1. cubic LaAuSn (space group F-43m): r2SCAN elastic constant C11 127 GPa, elastic constant C12 49.0 GPa, elastic constant C44 25.5 GPa
2. monoclinic Ba2Zn (space group C2/m): r2SCAN elastic constant C44 2.9 GPa, elastic constant C55 6.3 GPa, elastic constant C66 5.5 GPa, elastic constant C15 -0.5 GPa, elastic constant C25 -0.7 GPa, elastic constant C35 2.4 GPa
3. monoclinic YScAg6 (space group C2/m): r2SCAN elastic constant C46 6.8 GPa
4. monoclinic Pd2Cu4Au3 (space group C2/m): r2SCAN elastic constant C44 43.3 GPa, elastic constant C55 33.5 GPa, elastic constant C66 61.1 GPa, elastic constant C15 30.8 GPa, elastic constant C25 -9.7 GPa, elastic constant C35 -17.0 GPa
5. triclinic C18H24N6O6S2 (space group P-1): r2SCAN+rVV10 elastic constant C11 19.7 GPa, elastic constant C12 17.8 GPa, elastic constant C13 11.5 GPa, elastic constant C22 29.0 GPa, elastic constant C23 12.8 GPa, elastic constant C33 31.8 GPa
6. orthorhombic Zn3CoO4 (space group Pmn2_1): r2SCAN+U elastic constant C11 207 GPa, elastic constant C12 129 GPa, elastic constant C13 114 GPa, elastic constant C22 207 GPa, elastic constant C23 114 GPa, elastic constant C33 215 GPa
7. monoclinic Sr3BiGaO6 (space group P2_1/c): r2SCAN elastic constant C44 50.7 GPa, elastic constant C55 53.4 GPa, elastic constant C66 42.3 GPa, elastic constant C15 1.8 GPa, elastic constant C25 1.5 GPa, elastic constant C35 2.4 GPa
8. orthorhombic Ba6Mg5In (space group Immm): r2SCAN elastic constant C44 18.9 GPa, elastic constant C55 5.3 GPa, elastic constant C66 18.7 GPa
9. orthorhombic PrC6N9 (space group Cmcm): r2SCAN elastic constant C44 6.3 GPa, elastic constant C55 20.1 GPa, elastic constant C66 15.9 GPa
10. tetragonal MoO3 (space group P4/nmm): r2SCAN elastic constant C11 296 GPa, elastic constant C12 148 GPa, elastic constant C13 58.6 GPa, elastic constant C33 82.5 GPa, elastic constant C44 42.5 GPa, elastic constant C66 235 GPa
11. CaSc2MoO6 (space group P1): r2SCAN+U elastic constant C44 73.5 GPa, elastic constant C55 71.0 GPa, elastic constant C66 73.8 GPa, elastic constant C14 -4.5 GPa, elastic constant C15 7.1 GPa, elastic constant C16 -10.0 GPa
12. orthorhombic TaMoS4 (space group Cmm2): r2SCAN+rVV10 (remark: elastically unstable) elastic constant C11 221 GPa, elastic constant C12 11.2 GPa, elastic constant C13 54.2 GPa, elastic constant C22 47.6 GPa, elastic constant C23 4.1 GPa, elastic constant C33 217 GPa
13. Co8RuS8 (space group Fm-3m): r2SCAN elastic constant C11 260 GPa, elastic constant C12 56.8 GPa, elastic constant C44 69.4 GPa
14. monoclinic Nb2Cr3B4 (space group P2_1/c): r2SCAN elastic constant C44 216 GPa, elastic constant C55 216 GPa, elastic constant C66 249 GPa, elastic constant C15 -9.2 GPa, elastic constant C25 9.3 GPa, elastic constant C35 -14.1 GPa
15. monoclinic Y2Ag3ScTe6 (space group C2/m): r2SCAN+rVV10 elastic constant C11 53.5 GPa, elastic constant C12 40.6 GPa, elastic constant C13 50.5 GPa, elastic constant C22 89.0 GPa, elastic constant C23 37.1 GPa, elastic constant C33 73.9 GPa
16. triclinic VP2S6 (space group P1): r2SCAN+rVV10 elastic constant C11 87.0 GPa, elastic constant C12 25.4 GPa, elastic constant C13 3.2 GPa, elastic constant C22 89.0 GPa, elastic constant C23 2.7 GPa, elastic constant C33 30.8 GPa